Computed values

NiRh3O8 (Fmmm), v_O^0 defect / r2SCAN meta-GGA / change of the net moment by a vacancy: 2.42 μB
Mn3Co4Al (I4/mmm), v_Co^0 defect / r2SCAN meta-GGA / change of the net moment by a vacancy: 3.3 μB
Fe2TaSi (Fm-3m), v_Fe^0 defect / r2SCAN meta-GGA / change of the net moment by a vacancy: 2.11 μB
Ca6Au2Si9 (Fmm2), v_Ca^0 defect / r2SCAN meta-GGA / change of the net moment by a vacancy: 0.00 μB